{"compound": "a-InGaZnO4 cooled at a rate of 270 × 10¹² K/s", "system": "O atom (bonded to 1 In, 1 Ga and 1 Zn; 3.46 Å from the defect) at an O vacancy (charge +2; the missing O was bonded to 2 Ga and 1 Zn; nearest metals Ga at 2.1 Å, Ga at 2.7 Å, Zn at 2.7 Å, Ga at 3.4 Å and Zn at 3.9 Å)", "method": "r2SCAN meta-GGA", "remark": "not checked against measurements; a learned potential made the glass; without the cell's charged background, about 0.2 eV higher per unit of positive charge; with the core hole its sign may differ", "initial-state chemical shift of the O 1s binding energy from its mean in the defect-free film [eV]": -0.22, "initial-state ΔBE(O 1s) vs. the same atom without the defect [eV]": 0.29}